At the PBEsol on HSE06 geometries level, an O_C-Ge_C pair in diamond (C) (charge -1, spin 1/2, about C1 symmetry, nucleus: C with 4 C at 1.48 to 1.56 Å, 1.48 Å from the atom with the most spin) shows a ¹³C isotropic hyperfine parameter a_iso of -17.1 MHz, an axial component b of the carbon-13 hyperfine tensor (A∥ = a + 2b) of 1.58 MHz and a net unpaired spin inside the atomic Voronoi polyhedron of 0.010 electrons.
According to PBEsol on HSE06 geometries, an Oᵢ-Sc_Si pair in 4H-SiC (4H polytype, charge 0, spin 1/2, on the quasi-cubic site of Si, about Cs symmetry, nucleus: C with 3 Si at 1.82 to 1.84 Å and 1 Sc at 2.11 Å, 3.18 Å from the atom with the most spin) has a ¹³C isotropic hyperfine parameter a_iso of 4.65 MHz, an axial component b of the carbon-13 hyperfine tensor (A∥ = a + 2b) of 5.04 MHz and a net unpaired spin inside the atomic Voronoi polyhedron of 0.047 electrons.